Calculated properties

compound & symmetry & method & principal EFG component Vzz at the C site [×10²¹ V/m²] & electric field gradient asymmetry η at the carbon nucleus \\
\hline
FrBi(CO3)2 & C2/c, no. 15 & r2SCAN meta-GGA & 3.67 & 0.55 \\